HfGeO4 (I41/amd) was studied in DFT (r2SCAN), where its NN Ge–O separation equals 1.74 Å and its NN Hf–O separation equals 2.11 Å.
BiIn2Te4 (P4/nnc, tetragonal) was studied in r2SCAN+rVV10, where its NN In–Te separation equals 2.81 Å and its NN Bi–Te separation equals 3.17 Å.